Simulation summary

r²SCAN+rVV10 run on a-SiO2 (4.1 Si-CH3/nm²), etch step (*O)3Si(CH3) + HF(g) → (*O)2SiF(CH3) + *OH (HF breaking the Si-O back bond), at the Si that starts bonded to O at 1.62, O at 1.64, O at 1.67 and C at 1.85 Å, whose 1.62 Å bond breaks, 1.45 nm² cell (remark: may include the release of crowding strain; one patch of a glass that a learned potential made; one site of one small amorphous model) finished: change in the cell's outward dipole (with the products adsorbed, from the surface before the step) = 0.04 e Å